With HSE06 on r2SCAN geometries, we obtain for an O atom (bonded to 4 In; 3.49 Å from the defect) at interstitial H (charge -1; as H on metal; nearest metals In at 1.8 Å, In at 2.1 Å, In at 3.1 Å, In at 3.5 Å and In at 3.7 Å) in amorphous In-Ga oxide (In:Ga = 3:1) (remark: such values missed their lab check; a learned potential made the glass; usually not the lowest form at this charge) a ¹⁷O NMR quadrupolar coupling parameter C_Q of 1.65 MHz.
Calculations on homolytic cleavage of the As–I bond in gaseous AsI with B2GP-PLYP-D3(BJ)//ωB97X-D3(BJ) (remark: not checked against measurements) yield a bond dissociation energy at 0 K of 2.07 eV.
Calculations on the reaction CHOH* → COH* + H* on Ru(10-15) with optB88-vdW//rev-vdW-DF2 (remark: the same calculation in rev-vdW-DF2 missed its lab check) yield a transition-state energy relative to the adsorbed reactant of 0.41 eV.
Calculations on Si2H6 adsorbed on (2×1)-reconstructed Si0.5Ge0.5(100) with each dimer atom capped by one H (1.22 nm² cell) with r2SCAN+rVV10 (remark: one random arrangement of the alloy) yield a shortest Si–H distance between the molecule and the surface (Si in the molecule, H in the surface) of 2.80 Å.
Calculations on a C atom (in C2H5S; bonded to 3 H and C) of the adsorbed product of the step OH* + EtSH → SEt* + H2O on hydroxylated (0001) slab of hexagonal La2O3 (OH coverage: 10.0 nm⁻²) (coverage 0.83 per nm²) with PBEsol ΔSCF on r2SCAN+rVV10 geometries (remark: its lab check passed, but had no case like this; one of several forms of this termination; the surface is metastable, as it has a lower form; the product may have lower forms; a little less sure, as it converged slowly) yield a C 1s core-electron binding energy (CEBE) from the adsorbate-free substrate's vacuum level on a scale anchored to one measured line of 289.22 eV.
With transition-state theory on rev-vdW-DF2//r2SCAN+rVV10, we obtain for the reaction N-H* + WCl5 → N-WCl4* + HCl at a full inhibitor layer of acetylacetone (enol) (bound by Hacac + NH2* → C5H7O2* + NH3; 3.4 per nm²) on amorphous Si3N4 surface with 4.3 NH2 nm⁻² and 4.3 NH nm⁻² (1.16 nm² cell, gas at 10 Pa) (remark: not checked against measurements; a structure isn't fully relaxed; from a constrained structure, not a true saddle; its edge-sharing tetrahedra may be unusually reactive; one patch of a glass that a learned potential made; other bonds change too; the slab has a lower form; with estimated vibrations) a log10 of the first-order rate constant for reaction of the adsorbed species, in s⁻¹, at 400 °C of -20.3.
Calculations on the reactant complex of the gas-phase reaction Si(CH3)3(NHSi(CH3)3) + Si(NH2)(OSiH3)3 → Si(CH3)3(NHSi(OSiH3)3) + Si(CH3)3(NH2) (singlet; second reactant: a molecular model of an amino group on oxide; surface modeled: silicon oxynitride) with ωB97X-D3(BJ) yield an interatomic distance R(Si-N) for the bond cleaved during the reaction of 1.74 Å, a Mayer bond index of the Si-N bond that the reaction cleaves of 1.03, an interatomic distance R(H-N) for the bond cleaved during the reaction of 1.01 Å, a Mayer bond index of the H-N bond that the reaction cleaves of 0.90, a r(Si–N) for the bond made in the reaction of 3.86 Å and a Mayer bond order of the Si–N bond formed in the reaction of 0.00.
With r2SCAN+rVV10, we obtain for a top Sn atom (originally bonded to 6 F) carrying 1 hfac (the surface has 1 F fewer) on (001) surface of SnF4 (1.65 nm² cell) a Bader charge of the Sn atom of 2.82 e, a total Bader charge of the ligands of -0.57 e, an outward shift of the Sn atom of 0.22 Å, a shortest bond length between the Sn atom and the surface of 2.07 Å and a number of bonds anchoring the tin atom to the surface that remain of 4.
With CCSD(T)//PBE0-D3(BJ), we obtain for the gas-phase reaction Te(tBu)2 + NH3 → Te(tBu)(NH2) + isobutane (remark: not checked against measurements) a heat of reaction at 298 K (ΔH, negative if exothermic) of 17.0 kJ mol⁻¹.
Calculations on the gas-phase reaction Ru(Me-amd)3 + H2O → Ru(OH)(Me-amd)2 + HMe-amd (Me-amd: N,N'-dimethylacetamidinato) with r2SCAN-D4//PBE0-D3(BJ) (remark: not checked against measurements) yield a heat of reaction at 298 K (ΔH, negative if exothermic) of 94.6 kJ mol⁻¹.
With LAK on r2SCAN geometries, we obtain for a Zn atom (bonded to 4 O at 1.94 to 2.05 Å) in amorphous oxide with a metal composition of In:Ga:Zn = 2:1:1 (defect-free, quenched sample 3) (remark: such values missed their lab check; a learned potential made the glass) a C_Q(⁶⁷Zn) of 22.5 MHz.
With rev-vdW-DF2, we obtain for one Ag atom filling a single Mo vacancy 1.5 Å beneath the Si-terminated (110) facet of Mo3Si (Ag relaxes off the site) (remark: this method missed its lab check on pure metals) an energy to replace one molybdenum atom with silver using the elemental solids as reservoirs of 1.58 eV and an energy of segregation from the corresponding site 4.1 Å deep to this site (negative if favorable) of -1.15 eV.
With LAK on r2SCAN geometries, we obtain for a Ga atom (bonded to 4 O; 3.33 Å from the defect) at an O vacancy (charge 0; the missing O was bonded to 3 In and 1 Zn; nearest metals Zn at 1.7 Å, In at 1.8 Å, In at 2.6 Å, In at 3.1 Å and In at 3.3 Å) in amorphous InGaZnO4 (cooled at 3 K/ps) (remark: such values missed their lab check; a learned potential made the glass) a ⁷¹Ga quadrupolar coupling constant C_Q of 8.7 MHz.
With transition-state theory on rev-vdW-DF2//r2SCAN+rVV10, we obtain for the reaction SiH(NMe2)3 → SiH(NMe2)2* + NMe2* (SiH(NMe2)3 = tris(dimethylamino)silane) at a full inhibitor layer of (dimethylamino)trimethylsilane (bound by SiMe3(NMe2) → SiC5H14N* + ½ H2; 2.0 per nm²) on clean (110) surface of tungsten (1.48 nm² cell, gas at 10 Pa) (remark: not checked against measurements; an unconfirmed saddle; other bonds change too; the inhibitors move aside, over an unknown barrier; with estimated vibrations) a log10 of the first-order rate constant for reaction of the adsorbed species, in s⁻¹, at 250 °C of -4.6.
Calculations on initially bare Si(100), with buckled dimers (p(2×2)), after adsorbing 6.8 F per nm² (1.18 nm² cell) with HSE06//r2SCAN+rVV10 (remark: r2SCAN+rVV10 missed its lab check on level shifts) yield a shift of the vacuum level from the unmodified surface, relative to the potential deep in the slab of 1.34 eV.
With HSE06 on r2SCAN geometries, we obtain for an O atom (bonded to 1 Ga and 3 Zn at 1.93 to 2.02 Å) in amorphous gallium zinc oxide with an atomic Ga:Zn ratio of 1:2 (defect-free, quenched sample 1) (remark: such values missed their lab check; a learned potential made the glass) a ¹⁷O NMR quadrupolar coupling parameter C_Q of 1.49 MHz.